Sc3Rh3Ge2Si (space group P-62m); MACE-MPA-0 (machine-learned potential); K0: 144 GPa
orthorhombic ordered Sr0.5Ca0.5N6 (space group No. 22); SevenNet-l3i5 (machine-learned potential); K0: 46 GPa
trigonal Sc2AlN3 (space group No. 164); PET-OMAD-S (machine-learned potential); K0: 221 GPa
monoclinic SbB3O6 (space group No. 5); GGA-PBEsol; K0: 51 GPa
cubic ZnLaScCd (space group No. 216); PET-OMat-S (machine-learned potential); K0: 52 GPa
monoclinic ordered WSi0.5Ge1.5 (space group No. 5); MACE-MPA-0 (machine-learned potential); K0: 219 GPa
Hf2MgN (space group Cmcm); GGA-PBEsol; K0: 114 GPa
Sc3Al2GaN6 (space group P3m1); GGA-PBEsol; K0: 161 GPa